CsAuZnSe2 in C2/m, neutral Cs vacancy (VCs), 30-atom cell; r²SCAN (remark: doubtful); net spin magnetic moment per cell 0.332 μ_B; highest spin moment of any atom 0.035 μ_B